Calculations on the (010) facet of Sr2UCu2S5 in C2/m (thickness t = 3.9 Å) with HSEsol yield a computed band gap of 2.51 eV.